Calculated properties

| compound | space group | method | B_0 [GPa] |
|---|---|---|---|
| AgAlGeTe₄ | I4̄, no. 82 | DFT-r2SCAN | 30 |
| Cs2Mg3Te4 | Ibam | r2SCAN+rVV10 | 20 |